Simulation summary

amorphous In-Ga-Zn oxide (In:Ga:Zn = 5:1:3), Zn atom (bonded to 4 O; 3.91 Å from the defect) at an O vacancy (charge 0; the missing O was bonded to 4 In; nearest metals In at 1.7 Å, In at 1.9 Å, In at 2.1 Å, In at 2.6 Å and Zn at 3.2 Å) by LAK on r²SCAN geometries (remark: such values missed their lab check; a learned potential made the glass; it may ionize in a larger cell) -> zinc-67 quadrupolar coupling C_Q 17.2 MHz
a-InGaZnO4 obtained at a quenching rate of 270 K ps⁻¹, Zn atom (bonded to 4 O; to 5 O without the defect; 3.23 Å from the defect) at an O vacancy holding one H (charge +1; as H on metal; the missing O was bonded to 1 In, 1 Ga and 2 Zn; nearest metals Ga at 1.9 Å, Zn at 2.0 Å, In at 2.1 Å, Zn at 2.6 Å and Ga at 3.5 Å) by LAK on r²SCAN geometries (remark: such values missed their lab check; a learned potential made the glass) -> zinc-67 quadrupolar coupling C_Q 25.7 MHz
amorphous indium gallium zinc oxide with an atomic ratio of In:Ga:Zn = 1:2:1, Zn atom (bonded to 4 O; to 5 O without the defect; 2.43 Å from the defect) at interstitial H (charge +1; as a hydroxyl; nearest metals Zn at 2.4 Å, In at 2.6 Å, In at 2.6 Å, Ga at 2.9 Å and Ga at 3.0 Å) by HSE06 on r²SCAN geometries (remark: such values missed their lab check; a learned potential made the glass) -> zinc-67 quadrupolar coupling C_Q 36.3 MHz
amorphous indium gallium zinc oxide with an atomic ratio of In:Ga:Zn = 2:1:1, Zn atom (neighbours O at 1.94, 2.01 and 2.03 Å; H at 1.67 Å; nearest metal In at 2.95 Å; 1.67 Å from the defect) at interstitial H (charge -1; as H on metal; nearest metals Zn at 1.7 Å, In at 2.0 Å, Ga at 2.7 Å, In at 3.2 Å and In at 3.3 Å) by HSE06 on r²SCAN geometries (remark: such values missed their lab check; a learned potential made the glass; usually not the lowest form at this charge; the sign means little, as η is near 1) -> zinc-67 quadrupolar coupling C_Q -23.1 MHz, asymmetry parameter η of the electric field gradient tensor 0.90
amorphous gallium zinc oxide with an atomic Ga:Zn ratio of 1:1, Zn atom (bonded to 4 O; 2.97 Å from the defect) at interstitial H (charge -1; as a hydroxyl; nearest metals Ga at 2.3 Å, Zn at 2.5 Å, Zn at 2.8 Å, Zn at 2.9 Å and Zn at 3.0 Å) by HSE06 on r²SCAN geometries (remark: such values missed their lab check; a learned potential made the glass; metals trap two of the electrons, and in HSE06 such forms are almost never as stable as charge +1; includes a lasting rearrangement of the glass) -> zinc-67 quadrupolar coupling C_Q 18.6 MHz
amorphous Ga-Zn oxide (Ga:Zn = 2:1), Zn atom (bonded to 4 O; 3.11 Å from the defect) at an O vacancy holding two H (charge 0; as two H on metals; the missing O was bonded to 3 Ga; nearest metals Ga at 1.9 Å, Ga at 2.0 Å, Ga at 2.4 Å, Ga at 3.3 Å and Ga at 3.4 Å) by HSE06 on r²SCAN geometries (remark: such values missed their lab check; a learned potential made the glass) -> zinc-67 quadrupolar coupling C_Q 17.0 MHz
amorphous indium gallium zinc oxide with an atomic ratio of In:Ga:Zn = 1:3:2, Zn atom (bonded to 5 O at 1.88 to 2.13 Å), non-defective cell, melt-quench realization 4 by r²SCAN (remark: such values missed their lab check; a learned potential made the glass) -> zinc-67 quadrupolar coupling C_Q -16.5 MHz, asymmetry parameter η of the electric field gradient tensor 0.55
amorphous gallium zinc oxide with an atomic Ga:Zn ratio of 1:5, Zn atom (bonded to 4 O; 3.47 Å from the defect) (the lower in coupling of 2 such) at an O vacancy (charge +2; the missing O was bonded to 4 Zn; nearest metals Zn at 2.1 Å, Zn at 2.3 Å, Zn at 2.3 Å, Zn at 2.4 Å and Zn at 2.9 Å) by r²SCAN (remark: such values missed their lab check; a learned potential made the glass) -> zinc-67 quadrupolar coupling C_Q -17.6 MHz, asymmetry parameter η of the electric field gradient tensor 0.37
amorphous indium gallium zinc oxide with an atomic ratio of In:Ga:Zn = 1:1:4, Zn atom (bonded to 4 O; 3.37 Å from the defect) at an O vacancy (charge 0; the missing O was bonded to 1 Ga and 2 Zn; nearest metals Ga at 1.5 Å, Zn at 1.7 Å, Zn at 1.7 Å, Zn at 3.4 Å and Zn at 3.4 Å) by LAK on r²SCAN geometries (remark: such values missed their lab check; a learned potential made the glass) -> zinc-67 quadrupolar coupling C_Q -19.2 MHz
amorphous indium gallium zinc oxide with an atomic ratio of In:Ga:Zn = 4:2:3, Zn atom (bonded to 5 O; 3.33 Å from the defect) at an O vacancy holding one H (charge -1; as H on metal; the missing O was bonded to 2 In and 1 Zn; nearest metals In at 1.7 Å, In at 2.1 Å, Zn at 2.1 Å, In at 3.4 Å and In at 3.5 Å) by r²SCAN (remark: such values missed their lab check; a learned potential made the glass; metals trap two of the electrons, and in HSE06 such forms are almost never as stable as charge +1) -> zinc-67 quadrupolar coupling C_Q 20.2 MHz, asymmetry parameter η of the electric field gradient tensor 0.38
amorphous In-Ga-Zn oxide (In:Ga:Zn = 2:1:2), Zn atom (with a share of the trapped electrons; neighbours O at 1.99, 2.06 and 2.14 Å; nearest metal Zn at 2.50 Å; 1.78 Å from the defect) at an O vacancy (charge 0; the missing O was bonded to 1 In, 1 Ga and 2 Zn; nearest metals Zn at 1.6 Å, Ga at 1.8 Å, Zn at 1.8 Å, In at 2.9 Å and Zn at 3.4 Å) by LAK on r²SCAN geometries (remark: such values missed their lab check; a learned potential made the glass) -> zinc-67 quadrupolar coupling C_Q 21.4 MHz, asymmetry parameter η of the electric field gradient tensor 0.43
amorphous indium gallium zinc oxide with an atomic ratio of In:Ga:Zn = 3:2:1, Zn atom (bonded to 5 O; 3.61 Å from the defect) at an O vacancy holding one H (charge -1; as H on metal; the missing O was bonded to 3 In and 1 Ga; nearest metals Ga at 2.0 Å, In at 2.3 Å, In at 2.3 Å, In at 2.8 Å and Zn at 3.5 Å) by HSE06 on r²SCAN geometries (remark: such values missed their lab check; a learned potential made the glass; it may ionize in a larger cell; metals trap two of the electrons, and in HSE06 such forms are almost never as stable as charge +1; includes a lasting rearrangement of the glass) -> zinc-67 quadrupolar coupling C_Q 29.5 MHz
amorphous indium gallium zinc oxide with an atomic ratio of In:Ga:Zn = 1:1:2, Zn atom (bonded to 4 O; 3.71 Å from the defect) at an O vacancy holding one H (charge -1; as H on metal; the missing O was bonded to 1 In, 1 Ga and 2 Zn; nearest metals Zn at 2.0 Å, Ga at 2.0 Å, In at 2.1 Å, Zn at 2.3 Å and Zn at 3.4 Å) by LAK on r²SCAN geometries (remark: such values missed their lab check; a learned potential made the glass; it may ionize in a larger cell; metals trap two of the electrons, and in HSE06 such forms are almost never as stable as charge +1) -> zinc-67 quadrupolar coupling C_Q 18.4 MHz
amorphous Ga-Zn oxide (Ga:Zn = 1:2), Zn atom (bonded to 4 O at 1.89 to 2.24 Å), defect-free, quenched sample 2 by LAK on r²SCAN geometries (remark: such values missed their lab check; a learned potential made the glass) -> zinc-67 quadrupolar coupling C_Q 33.0 MHz
amorphous In-Zn oxide (In:Zn = 1:3), Zn atom (bonded to 4 O; 3.43 Å from the defect) at an O vacancy holding one H (charge -1; as H on metal; the missing O was bonded to 3 In and 1 Zn; nearest metals In at 1.7 Å, Zn at 2.0 Å, Zn at 2.2 Å, Zn at 2.7 Å and Zn at 3.0 Å) by HSE06 on r²SCAN geometries (remark: such values missed their lab check; a learned potential made the glass; it may ionize in a larger cell; metals trap two of the electrons, and in HSE06 such forms are almost never as stable as charge +1) -> zinc-67 quadrupolar coupling C_Q -8.8 MHz
amorphous In-Zn oxide (In:Zn = 1:1), Zn atom (bonded to 4 O at 1.94 to 2.02 Å), defect-free, quenched sample 4 by HSE06 on r²SCAN geometries (remark: such values missed their lab check; a learned potential made the glass) -> zinc-67 quadrupolar coupling C_Q -15.0 MHz
amorphous indium gallium zinc oxide with an atomic ratio of In:Ga:Zn = 2:1:3, Zn atom (bonded to 4 O at 1.98 to 2.06 Å), non-defective cell, melt-quench realization 1 by LAK on r²SCAN geometries (remark: such values missed their lab check; a learned potential made the glass) -> zinc-67 quadrupolar coupling C_Q 13.7 MHz
amorphous In-Ga-Zn oxide (In:Ga:Zn = 1:3:6), Zn atom (bonded to 4 O; 3.66 Å from the defect) at interstitial H (charge +1; as a hydroxyl; nearest metals Zn at 2.4 Å, Zn at 2.5 Å, Zn at 2.7 Å, Ga at 2.9 Å and In at 2.9 Å) by LAK on r²SCAN geometries (remark: such values missed their lab check; a learned potential made the glass) -> zinc-67 quadrupolar coupling C_Q 38.8 MHz
amorphous indium gallium zinc oxide with an atomic ratio of In:Ga:Zn = 5:1:6, Zn atom (bonded to 4 O; to 5 O without the defect; 2.61 Å from the defect) at an O vacancy (charge +2; the missing O was bonded to 2 In and 2 Zn; nearest metals In at 2.5 Å, Zn at 2.6 Å, Zn at 2.6 Å, Zn at 2.6 Å and In at 2.7 Å) by r²SCAN (remark: such values missed their lab check; a learned potential made the glass) -> zinc-67 quadrupolar coupling C_Q 34.3 MHz, asymmetry parameter η of the electric field gradient tensor 0.45
amorphous indium zinc oxide with an atomic In:Zn ratio of 1:5, Zn atom (bonded to 4 O at 1.88 to 2.08 Å) (the lower in coupling of 2 such), non-defective cell, melt-quench realization 1 by LAK on r²SCAN geometries (remark: such values missed their lab check; a learned potential made the glass) -> zinc-67 quadrupolar coupling C_Q -30.3 MHz
amorphous indium zinc oxide with an atomic In:Zn ratio of 2:1, Zn atom (neighbours O at 1.92, 1.96 and 1.97 Å; H at 1.72 Å; nearest metal In at 3.05 Å; 1.72 Å from the defect) at interstitial H (charge -1; as H on metal; nearest metals Zn at 1.7 Å, In at 1.8 Å, Zn at 3.0 Å, In at 3.2 Å and In at 3.3 Å) by r²SCAN (remark: such values missed their lab check; a learned potential made the glass; usually not the lowest form at this charge) -> zinc-67 quadrupolar coupling C_Q -19.8 MHz, asymmetry parameter η of the electric field gradient tensor 0.66